Computed values

formula  space group  case  method  remark  result
bare Rh(111) surface  -  surface Rh atom (bonded to 9 Rh, and to I of the adsorbate; level with the adsorbate-free surface's top heavy atom; one of 7 alike) beside reacted TiI4 (split into I3Ti (on Rh) and I (on Rh)), surface coverage 1.01 nm⁻²  r²SCAN ΔSCF on r²SCAN+rVV10 geometries  its lab check passed, but had no case like this; other products may be lower  binding energy of the Rh 3d5/2 photoemission line (zero at the Fermi level, calibrated using one measured line) 306.87 eV; XPS chemical shift of Rh 3d5/2 from the substrate component -0.35 eV; initial-state term of ΔEB(Rh 3d5/2) relative to the substrate line -0.46 eV; ΔBE_final(Rh 3d5/2) vs. substrate peak 0.11 eV
amorphous In-Zn-O with In:Zn = 2:1  -  O atom (bonded to 1 In and 3 Zn; 3.76 Å from the defect) at an O vacancy (charge +2; the missing O was bonded to 1 In and 3 Zn; nearest metals Zn at 1.8 Å, Zn at 2.0 Å, In at 2.7 Å, Zn at 2.7 Å and In at 3.3 Å)  LAK on r²SCAN geometries  such values missed their lab check; a learned potential made the glass  ¹⁷O C_Q 2.44 MHz
1L H-WTe2 on polar 1L Ga2S3 (α-In2Se3 type)  -  1×1 on 1×1 cells, the polar layer strained to fit, the polar layer's dipole away from H-WTe2, which lies on its sixfold side  optB86b-vdW  not checked against measurements; rough, as the gap is nearly or fully closed; sensitive to the choice of valence shells  interlayer binding energy Eb 24.20 meV/Å²; interlayer spacing d (between the facing atomic planes) 3.200 Å
Ge(111), with one H on each top Ge atom  -  reaction Ge-H* + AlMe3 → Ge-AlMe2* + CH4 (ligand exchange on a hydrogen-ended surface), 1.25 nm² cell  transition-state theory on rev-vdW-DF2//r²SCAN+rVV10  not checked against measurements  lg(r/s⁻¹) per free surface site, gas → TS, 1 Torr, 100 °C -5.6; lg(r/s⁻¹) per free surface site, gas → TS, 1 Torr, 200 °C -4.4; lg(r/s⁻¹) per free surface site, gas → TS, 1 Torr, 300 °C -3.6; lg(r/s⁻¹) per free surface site, gas → TS, 1 Torr, 400 °C -3.0; lg(k/s⁻¹), adsorbed state → TS, at 100 °C 1.1; lg(k/s⁻¹), adsorbed state → TS, at 200 °C 3.4
formation of Mo(HI)N* from Mo(NH)I* on the Mo/N-terminated (001) surface of β-Mo2N  -  -  harmonic transition-state theory on r²SCAN+rVV10//rev-vdW-DF2  the same calculation in rev-vdW-DF2 missed its lab check on barriers; a lower path, on which other bonds change too, may exist  log10 of the reverse rate coefficient in s⁻¹ at 300 °C 5.0
glassy Hf2Si2O5N2  -  reaction Si-O + HBr → Si-Br + H-O of one molecule with one Si-O bond, for one 1.61 Å Si–O bond selected for low transition-state energy, attacked Si coordinated by 3 O and 1 N, leaving O by 2 Si, Si–O–Si angle 176°  r²SCAN+rVV10  barely checked against measurements; a learned potential made the glass; other bonds change too; probably about 0.2 eV too low, to judge by coupled cluster on molecules; the search is unsure in glasses with a metal; includes the molecule's move from another atom, where it may react more easily; the attacked bond doesn't fully break  E_act with respect to the molecule's most favorable state next to the bond 0.63 eV
gas-phase chlorination of tungstenocene dihydride by BCl3 to Cp2W(H)Cl, with BHCl2 as coproduct  -  -  transition-state theory with Eckart tunneling on ωB97M-V//ωB97X-D3(BJ)  not checked against measurements  log₁₀ of the second-order rate constant (cm³ molecule⁻¹ s⁻¹) in the infinite-pressure limit at 100 °C -22.2; log₁₀ of the second-order rate constant (cm³ molecule⁻¹ s⁻¹) in the infinite-pressure limit at 200 °C -20.8; log₁₀ of the second-order rate constant (cm³ molecule⁻¹ s⁻¹) in the infinite-pressure limit at 300 °C -19.8; log₁₀ of the second-order rate constant (cm³ molecule⁻¹ s⁻¹) in the infinite-pressure limit at 400 °C -19.1
near-interface Ga_Al in an a-Al2O3/a-InGaZn4O7 stack  -  distance to interface 2 = 0.0 Å, in a-InGaZn4O7, O coordination number 4  DFT-r2SCAN  one site in one model; shallow levels aren't counted  lowest-formation-energy charge state across the whole amorphous InGaZn4O7 band gap 0.00 e
free-standing ZrO2 slab (parent phase: monoclinic P21/c, orientation: (001), cation layers: 6)  -  2×1 cell, bare, doped with 1 N for O and 1 F for O per 54 Å² cell, dopants in the second cation layer  r²SCAN on r²SCAN+rVV10 geometries  not checked against measurements  energy of solution of N from HF and NH3, releasing H2O 1.766 eV per N; ΔE_vac(doped) − ΔE_vac(undoped) with ΔE_vac taken as dopant-side face minus far face -0.01 eV
gas-phase ligand exchange between AlF3 and SiCl(CH3)3 to form AlClF2 and SiF(CH3)3  -  -  transition-state theory with Eckart tunneling on ωB97M-V//ωB97X-D3(BJ)  not checked against measurements; overstated, as the saddle lies below the reactants  log10(k∞/k_coll) at 100 °C -1.7; log10(k∞/k_coll) at 200 °C -2.4; log10(k∞/k_coll) at 300 °C -2.9; log10(k∞/k_coll) at 400 °C -3.2
amorphous 5:1:3 indium-gallium-zinc oxide  -  In atom (bonded to 4 O; to 5 O without the defect; 2.51 Å from the defect) at an O vacancy (charge +2; the missing O was bonded to 3 In and 1 Zn; nearest metals Zn at 2.2 Å, In at 2.4 Å, In at 2.5 Å, In at 2.6 Å and In at 3.0 Å)  DFT-r2SCAN  such values missed their lab check, which had only other elements; a learned potential made the glass  ¹¹⁵In C_Q -294 MHz; asymmetry parameter η of the electric field gradient tensor 0.25
Pca2₁ Hf0.5Zr0.5O2 with 6.25% Al on cation sites and 3.12% F on anion sites  -  fully relaxed, one Hf15Zr15Al2O62F2 SQS, lowest unconstrained polarization switching pathway found for 32 f.u.  DFT (LDA)  not checked against measurements  activation barrier for ferroelectric switching 43.2 meV per formula unit
monoclinic HfO2(-111) ALD starting surface with 2.3 terminal hydroxyls and 2.3 bridging hydroxyls (OH) per nm²  -  reaction O-H* + MoCl5 → O-MoCl4* + HCl (first ligand exchange), lateral cell area of 1.31 nm²  r²SCAN+rVV10  not checked against measurements; other bonds change too  energy of adsorption before reaction, with negative values for bound states -3.06 eV
corundum (Al2O3)  -  Hg_{Al} center, total magnetic moment 0 μB for q = -1 and 1 μB for q = -2  DFT-r2SCAN  from an extrapolated curve; such values missed their lab check  lattice relaxation energy in charge state -2, starting from the relaxed structure of charge state -1 1.22 eV; HR factor, q = -2, starting at the q = -1 geometry 24
PbGeSSe in SnS-type monolayer form, Ge and Se up, Pb and S down  -  coherent P → −P switching at fixed lattice parameters, s the all-atom path length  r²SCAN+rVV10  not checked against measurements  off-centre displacement of the metal atoms along the armchair axis at s = 0.7 Å -0.19 Å; off-centre displacement of the metal atoms along the armchair axis at s = 0.83 Å -0.28 Å; off-centre displacement of the metal atoms along the armchair axis at s = 0.94 Å -0.34 Å
bare rutile SnO2(110) after adsorption of 6.2 H per nm²  -  A = 1.29 nm² per surface cell  rev-vdW-DF2//r²SCAN+rVV10  a rebuilt layer, which a real surface needn't reach; electrons probably enter the slab's conduction band, so it's sensitive to the cell and method; sensitive to the slab's thickness  vacuum potential energy step change from the unmodified surface, relative to the deep-slab potential -2.15 eV
As DB (neighbors: 2 Ga, 1 Al) near the Al2O3/GaAs(001) interface (As-terminated GaAs)  -  1.0 Å into the GaAs from interface 2, the lower As-terminated (001) face of GaAs against Al2O3, total charge 0, reaction: As-H + HF → As-F + H2  DFT-r2SCAN  one path at one site in one model; an end point may not be fully relaxed; not checked against measurements  reaction energy referenced to isolated reactants, with the products fully separated -0.48 eV
amorphous Ga-Zn-O with Ga:Zn = 2:1  -  O atom (bonded to 2 Ga and 1 Zn; 3.92 Å from the defect) at interstitial H (charge -1; as H on metal; nearest metals Zn at 1.7 Å, Zn at 1.7 Å, Ga at 2.5 Å, Ga at 3.1 Å and Ga at 3.3 Å)  DFT-r2SCAN  not checked against measurements; a learned potential made the glass; usually not the lowest form at this charge; includes a lasting rearrangement of the glass; without the cell's charged background, about 0.2 eV higher per unit of positive charge; with the core hole its sign may differ  initial-state O 1s binding energy relative to the average for oxygen in the defect-free film -0.39 eV; initial-state chemical shift of the O 1s XPS binding energy from the same atom's defect-free value -0.11 eV
RuO(OH)* + H* → RuO* + H2O* on RuAl(110) (Al/Ru termination)  -  -  r²SCAN+rVV10//rev-vdW-DF2  the same calculation in rev-vdW-DF2 missed its lab check; the saddle is only one stage's, and another may be higher; DFT didn't follow the whole path; the slab's lower magnetic state isn't used  ETS − EIS, with the reactants adsorbed separately as the initial state 1.91 eV
interstitial O near the interface of HfO2 on GaN(0001)  -  4.4 Å into the amorphous HfO2 from interface 2, the N face, (000-1), of GaN against HfO2, bonded to 3 Hf + 1 O at charge 0, bonded to 4 Hf at charge -2  DFT-r2SCAN  one site in one model; includes a wider rearrangement of the stack; not converged with the cell's size; the same calculation in HSE06 missed its lab check  effective correlation energy U_eff at charge state -1 -0.74 eV
GaAs  -  Ga_{As}-H_{i}, charge -1, Cs symmetry, local vibrational mode: the highest of 3, an asymmetric Ga-H-Ga stretch  DFT-r2SCAN  the cell may be too small; rough, as the stretch pulls hard on its neighbours  harmonic vibrational wavenumber 1896 cm-1; ω_harm (64-site cell, 1 k-point) 1859 cm-1; harmonic vibrational frequency of the deuterated defect (H → D) 1345 cm-1
heavily Be-doped GaAlAs2 (P-4m2) with 6.25% substitution on the Ga sublattice (6.8×10²⁰ cm⁻³)  -  ordered alloy, neutral dopants in a periodic supercell, undoped r2SCAN lattice parameters, without SOC  LAK on r²SCAN geometries  not checked against measurements  valence band maximum relative to the Fermi level 0.179 eV; Fermi level position below the conduction band minimum 1.999 eV
amorphous Ga-Zn oxide (Ga:Zn = 1:5)  -  O atom (bonded to 4 Zn; 3.16 Å from the defect) at an O vacancy holding one H (charge +1; as H on metal; the missing O was bonded to 5 Zn; nearest metals Zn at 2.1 Å, Zn at 2.1 Å, Zn at 2.4 Å, Zn at 2.4 Å and Zn at 2.8 Å)  DFT-r2SCAN  such values missed their lab check; a learned potential made the glass  ¹⁷O C_Q -1.54 MHz; asymmetry parameter η of the electric field gradient tensor 0.26
Ru substituting for Sc at the coincidence interface of Al3Sc(111) with Ru(0001)  -  substitution on the most open Sc site at one solute atom per 0.87 nm², 3:13 surface-cell supercell, twisted 16.1°, Ru strained by 2.7% and 2.7%  DFT-r2SCAN  not checked against measurements; an idealized interface, with no sites tried inside the Ru  E_seg relative to a substitutional site in bulk Al3Sc (negative if bound) -0.34 eV
Ag on Mo's site in free-standing monolayer 2H-MoTe2  -  -  DFT-HSE06  such sites, shapes and spins missed their lab check  nearest-neighbor Ag–Te distance in charge state +1 2.69 Å; QB(Ag) at q = +1 0.01 e; nearest-neighbor Ag–Te distance in charge state 0 2.82 Å; QB(Ag) at q = 0 0.09 e; nearest-neighbor Ag–Te distance in charge state -1 2.75 Å; QB(Ag) at q = -1 0.06 e
GaP  -  Ga_{P} center, charge 0, spin 1, about C3v symmetry, nucleus: Ga with 4 P at 2.36 to 2.37 Å, 5.96 Å from the atom with the most spin, mean of 6 alike  DD-PBE0 on HSE06 geometries  the ground state is unsure; the isotropic part lacks core polarization  A_iso(⁶⁹Ga) 17.6 MHz; anisotropic part (A∥ − a_iso)/2 of the ⁶⁹Ga hyperfine interaction 3.03 MHz
MoF6(ads) → MoF5(ads) + F(ads) on Mo(110) at a B precoverage of 23.2 nm⁻²  -  lateral cell area: 1.12 nm²  optB88-vdW//rev-vdW-DF2  the same calculation in rev-vdW-DF2 missed its lab check on clean surfaces' barriers; only an estimate, as no saddle converged  Ea from the adsorbed reactant 0.19 eV
Al3Y  P6_3/mmc  Cl_{i} center  DFT-PBEsol  not checked against measurements  formation energy relative to the most stable Cl site in the extreme Al-rich limit, where a native defect has zero formation energy 0.53 eV
Ni3Si  Pm-3m  dissolved Cr, rich limits set by the pure elements or spontaneous vacancies, ignoring other compounds  optB86b-vdW on r²SCAN geometries  not checked against measurements  Q_int (equilibrium, Ni-rich, from the most stable site) 4.39 eV; Q_int (equilibrium, Si-rich, from the most stable site) 4.37 eV
Nb4N3  I4/mmm  O_{i} center, lowest-energy site, O referenced to H2O with H2 as by-product  RPBE on rescaled r²SCAN geometries  not checked against measurements; the lowest interstitial has a host atom off its site, which may take a high barrier to reach; in the undisturbed crystal it would dissolve less, bind to vacancies more strongly and perhaps move faster  dissolution energy neglecting zero-point vibrations 0.37 eV; impurity solution energy after r2SCAN zero-point correction 0.15 eV
Mo3Si  Pm-3n  one excess W atom, kick-out configuration on an Si site  DFT-r2SCAN  -  W Bader charge -0.14 e; local magnetic moment on W 0 Bohr magnetons; relaxation volume 26.6 Å^3; nearest W–Si separation 2.47 Å; nearest W–Mo separation 2.70 Å
layered hexagonal AlN alloyed with Mg and Hf (8.33% and 8.33% of the cation sublattice, respectively), flat layers imposed  -  wz (0001) in-plane lattice, ε∥ = +2%, 1 SQS, Al40Mg4Hf4N48  r²SCAN+rVV10  -  average Bader charge of Al 2.52 e; average Bader charge of Mg 1.70 e; average Bader charge of Hf 2.33 e; average Bader charge of N -2.44 e